Simulation summary

When monoclinic MnInCl6 [C2] is calculated with r2SCAN+U+rVV10, the net moment is 0.50 μB per atom.

When orthorhombic CrFeAs2 [Pnnm] is calculated with r2SCAN, the net moment is 1.40 μB per atom.

We ran r2SCAN+U on RbSnMoF6 [Imma] and found that its net moment is 0.00 μB per atom.

When monoclinic Li3Ni4O8 [C2/m] is calculated with r2SCAN+U, the net moment is 0.07 μB per atom.

We ran r2SCAN on tetragonal NbNiSi2 [P4/nmm] and found that its net moment is 0.00 μB per atom.

When AlVWO6 [P-31c] is calculated with r2SCAN+U, the net moment is 0.00 μB per atom.

We ran r2SCAN on tetragonal TiNi14Al [P4/mmm] and found that its net moment is 0.45 μB per atom.

When hexagonal Sc6RhSn2 [P-62m] is calculated with r2SCAN, the net moment is 0.33 μB per atom.

We ran r2SCAN on monoclinic Ca2AlF8 [C2/m] and found that its net moment is 0.09 μB per atom.

We ran r2SCAN+rVV10 on CsRbTcI6 [P312] and found that its net moment is 0.00 μB per atom.

When trigonal BiUVO6 [P-31c] is calculated with r2SCAN+U, the net moment is 0.00 μB per atom.

When CrP2O6 [C2/c] is calculated with r2SCAN+U, the net moment is 0.00 μB per atom.

We ran r2SCAN+U on Li2MnFe(BO3)2 [Cc] and found that its net moment is 0.00 μB per atom.

We ran r2SCAN+rVV10 on La8PtP3Te4 [R-3m] and found that its net moment is 0.11 μB per atom.

When Sc3MnRu2 [P4/mmm] is calculated with r2SCAN, the net moment is 0.00 μB per atom.

We ran r2SCAN on Ce3Am2O10 [C2/m] and found that its net moment is 0.00 μB per atom.